At the PBEsol level, B<sub>5</sub>Mo<sub>6</sub> (space group Amm2) shows a shear modulus of 181 GPa and a Young's modulus of 456 GPa.
According to r2SCAN, NiO<sub>4</sub>S (space group Cmcm) has a shear modulus of 60 GPa and a Young's modulus of 148 GPa.